DFT results

optB88-vdW predicts that cubic Ta<sub>3</sub>In (Pm-3n, no. 223) has a cell volume per atom of 18.8 A^3/atom.
PBEsol gives monoclinic Sr<sub>2</sub>PbSn<sub>3</sub>Se<sub>9</sub> (C2, no. 5) a cell volume per atom of 30.6 A^3/atom.
PBEsol+D3(BJ) predicts that monoclinic Mg<sub>6</sub>Se<sub>4</sub>TeS (Cm, no. 8) has a cell volume per atom of 26.3 A^3/atom.
HISS predicts that tetragonal Li<sub>4</sub>Tl<sub>2</sub>ICl<sub>5</sub> (I-42m, no. 121) has a cell volume per atom of 25.1 A^3/atom.